Q: What does rev-vdW-DF2 on r2SCAN+rVV10 geometries give for one B atom on isolated single-layer h-BN with a tetravacancy (N + 3 nearest neighbours) whose 6 rim atoms are O-substituted (saddle-point configuration for penetration) (remark: the top is that of leaving the landing site, not of the opening itself; changing places with one of the sheet's atoms may be far easier)?
A: The net magnetic moment is 1 Bohr magnetons.

Q: What does transition-state theory on rev-vdW-DF2//r2SCAN+rVV10 give for the reaction O-AlMe2* + H2O2 → O-AlMe(OOH)* + CH4 (co-reactant's ligand exchange; following O-H* + AlMe3 → O-AlMe2* + CH4; the grafted Al is bonded to one O and one OH of the surface) on hydroxylated α-cristobalite SiO₂(101) (single silanols, 4.9 OH/nm²) (1.63 nm² surface cell) (remark: r2SCAN+rVV10 missed its lab check on barriers)?
A: The common logarithm of the reaction rate in s⁻¹ per open site under 1 Torr of reactant gas at 100 °C is 4.2, the common logarithm of the reaction rate in s⁻¹ per open site under 1 Torr of reactant gas at 200 °C is 3.7, the common logarithm of the reaction rate in s⁻¹ per open site under 1 Torr of reactant gas at 300 °C is 3.3, the common logarithm of the reaction rate in s⁻¹ per open site under 1 Torr of reactant gas at 400 °C is 3.1, the log10 k for the surface reaction of the adsorbed reactant (k in s⁻¹, 100 °C) is 4.8 and the log10 k for the surface reaction of the adsorbed reactant (k in s⁻¹, 200 °C) is 6.4.